Relaxed structures from a DFT study of the reaction AlCl3(g) → AlCl2* + Cl* (dissociative adsorption; AlCl2 goes to the Ge rest atom and Cl to the Ge adatom) at an adatom and the nearest rest atom (bare Ge and bare Ge) on clean Ge(111)-2×2 with adatoms

They can include metastable forms and reference structures, such as a clean host or a free molecule. Learned potentials proposed many of the starting structures, and made any amorphous part.

A slab (AlCl3Ge99H12), relaxed in r2SCAN+rVV10 with the first 36 atoms held:
115
Lattice="13.8573 0 0 6.9286 12.0007 0 0 0 30" pbc="T T F"
H 0 0 6
H 6.929 0 6
H 3.464 2 6
H 10.393 2 6
H 6.929 4 6
H 13.857 4 6
H 3.464 6 6
H 10.393 6 6
H 6.929 8.001 6
H 13.857 8.001 6
H 10.393 10.001 6
H 17.322 10.001 6
Ge 0 0 7.54
Ge 6.929 0 7.54
Ge 3.464 2 7.54
Ge 10.393 2 7.54
Ge 6.929 4 7.54
Ge 13.857 4 7.54
Ge 3.464 6 7.54
Ge 10.393 6 7.54
Ge 6.929 8.001 7.54
Ge 13.857 8.001 7.54
Ge 10.393 10.001 7.54
Ge 17.322 10.001 7.54
Ge 2.309 0 8.357
Ge 9.238 0 8.357
Ge 5.774 2 8.357
Ge 12.703 2 8.357
Ge 2.309 4 8.357
Ge 9.238 4 8.357
Ge 5.774 6 8.357
Ge 12.703 6 8.357
Ge 9.238 8.001 8.357
Ge 16.167 8.001 8.357
Ge 5.774 10.001 8.357
Ge 12.703 10.001 8.357
Ge 2.303 0.007 10.807
Ge 5.774 2 10.76
Ge 12.709 2.001 10.807
Ge 9.235 4.009 10.807
Ge 16.161 3.994 10.808
Ge 5.782 6.002 10.808
Ge 12.702 6.001 10.759
Ge 9.234 7.995 10.807
Ge 16.163 8.007 10.807
Ge 5.773 10.001 10.759
Ge 12.711 9.999 10.808
Ge 16.163 11.993 10.808
Ge 4.63 0.019 11.594
Ge 8.061 2 11.593
Ge 4.63 3.981 11.593
Ge 11.561 4.021 11.598
Ge 14.988 6.001 11.598
Ge 4.631 8.021 11.598
Ge 11.56 7.979 11.598
Ge 8.059 10 11.597
Ge 18.489 11.979 11.598
Ge 15.01 2 11.666
Ge 8.084 6.002 11.665
Ge 15.013 9.998 11.666
Ge 4.655 0.066 14.044
Ge 8.007 2.002 14.044
Ge 4.656 3.935 14.043
Ge 11.59 4.075 14.049
Ge 14.924 6.003 14.049
Ge 11.59 7.925 14.049
Ge 18.517 8.077 14.049
Ge 7.995 10.001 14.048
Ge 18.52 11.926 14.048
Ge 15.001 2.002 14.139
Ge 8.087 6.011 14.138
Ge 15.016 9.994 14.139
Ge 10.401 1.998 14.484
Ge 17.318 6.005 14.485
Ge 10.389 9.992 14.484
Ge 0.004 0.006 15.008
Ge 3.45 2 14.975
Ge 6.935 4.013 14.975
Ge 13.86 3.995 15.008
Ge 10.386 6 15.008
Ge 6.93 7.995 15.008
Ge 13.86 8.007 15.009
Ge 17.314 10.001 15.008
Ge 13.863 11.99 14.974
Ge 10.41 2.016 16.871
Ge 17.303 6.037 16.871
Ge 10.376 9.997 16.87
Ge 6.893 0.063 17.468
Ge 3.529 2.01 17.468
Ge 6.889 3.949 17.467
Ge 13.768 4.15 17.513
Ge 10.56 6.013 17.513
Ge 13.77 7.859 17.513
Ge 6.846 8.154 17.513
Ge 17.489 10.006 17.513
Ge 20.693 11.862 17.512
Ge 9.316 0.105 18.045
Ge 12.599 2.005 18.049
Ge 16.211 4.125 18.045
Ge 5.646 6.026 18.045
Ge 9.288 8.095 18.047
Ge 12.575 9.987 18.047
Ge 9.279 11.893 18.05
Ge 9.312 3.912 18.05
Ge 16.212 7.923 18.054
Ge 5.772 2.004 18.421
Ge 12.701 6.004 18.77
Ge 19.63 10.004 18.769
Ge 10.348 2.004 19.494
Ge 3.484 5.968 19.495
Ge 10.411 10.042 19.494
Al 5.772 2.004 20.927
Cl 4.74 0.238 21.565
Cl 7.818 1.992 21.566
Cl 4.76 3.78 21.567

A slab (AlCl3Ge99H12), relaxed in r2SCAN+rVV10 with the first 36 atoms held:
115
Lattice="13.8573 0 0 6.9286 12.0007 0 0 0 30" pbc="T T F"
H 0 0 6
H 6.929 0 6
H 3.464 2 6
H 10.393 2 6
H 6.929 4 6
H 13.857 4 6
H 3.464 6 6
H 10.393 6 6
H 6.929 8.001 6
H 13.857 8.001 6
H 10.393 10.001 6
H 17.322 10.001 6
Ge 0 0 7.54
Ge 6.929 0 7.54
Ge 3.464 2 7.54
Ge 10.393 2 7.54
Ge 6.929 4 7.54
Ge 13.857 4 7.54
Ge 3.464 6 7.54
Ge 10.393 6 7.54
Ge 6.929 8.001 7.54
Ge 13.857 8.001 7.54
Ge 10.393 10.001 7.54
Ge 17.322 10.001 7.54
Ge 2.309 0 8.357
Ge 9.238 0 8.357
Ge 5.774 2 8.357
Ge 12.703 2 8.357
Ge 2.309 4 8.357
Ge 9.238 4 8.357
Ge 5.774 6 8.357
Ge 12.703 6 8.357
Ge 9.238 8.001 8.357
Ge 16.167 8.001 8.357
Ge 5.774 10.001 8.357
Ge 12.703 10.001 8.357
Ge 2.304 0.006 10.803
Ge 5.792 1.998 10.767
Ge 12.7 1.996 10.804
Ge 2.308 3.99 10.809
Ge 9.235 4.001 10.806
Ge 5.781 6.001 10.801
Ge 12.689 5.98 10.767
Ge 9.227 8.001 10.809
Ge 16.163 8.011 10.798
Ge 12.715 10.002 10.797
Ge 19.62 10.016 10.769
Ge 16.169 11.999 10.814
Ge 4.632 0.018 11.582
Ge 8.076 2.001 11.631
Ge 15.001 1.994 11.648
Ge 4.641 3.976 11.594
Ge 11.547 3.996 11.626
Ge 8.084 5.996 11.648
Ge 14.989 6.005 11.571
Ge 4.632 8.019 11.584
Ge 11.562 7.984 11.569
Ge 8.051 10.01 11.607
Ge 18.483 11.993 11.64
Ge 15.015 10.001 11.657
Ge 4.661 0.066 14.028
Ge 4.673 3.938 14.048
Ge 14.933 6.019 14.011
Ge 11.599 7.944 14.008
Ge 4.663 8.077 14.031
Ge 8.05 2.002 14.092
Ge 14.978 1.992 14.112
Ge 11.571 4.039 14.081
Ge 8.091 6.007 14.112
Ge 7.987 10.022 14.068
Ge 15.022 9.993 14.125
Ge 18.503 11.958 14.103
Ge 17.323 6.008 14.461
Ge 10.391 10.001 14.469
Ge 10.402 1.999 14.748
Ge 3.429 1.998 14.915
Ge 13.876 4.017 14.939
Ge 10.4 6.023 14.931
Ge 6.957 4.014 14.999
Ge 6.935 7.985 14.975
Ge 13.859 8.01 14.983
Ge 17.32 9.985 14.996
Ge 13.86 11.985 14.965
Ge 13.847 0.02 15.068
Ge 17.296 5.968 16.854
Ge 10.3 9.972 16.861
Ge 10.296 1.833 17.162
Ge 3.434 1.974 17.392
Ge 13.77 4.162 17.404
Ge 10.571 6.045 17.393
Ge 6.94 4.017 17.515
Ge 13.747 7.82 17.485
Ge 6.818 8.151 17.468
Ge 17.445 9.931 17.479
Ge 13.829 11.916 17.451
Ge 20.646 11.88 17.604
Ge 16.183 4.098 18.022
Ge 16.189 7.864 18.011
Ge 9.246 8.06 18.002
Ge 12.509 9.917 18.031
Ge 5.749 1.969 18.123
Ge 12.628 2.095 18.117
Ge 9.38 4.002 18.087
Ge 5.611 6.038 18.053
Ge 9.245 11.853 18.074
Ge 16.147 11.87 18.3
Ge 12.67 5.955 18.705
Ge 19.582 9.946 18.767
Ge 17.273 5.992 19.474
Ge 10.373 9.945 19.481
Ge 10.76 2.685 19.714
Cl 5.484 2.045 20.29
Al 9.753 0.55 20.686
Cl 18.347 11.512 21.504
Cl 8.159 0.74 22.046
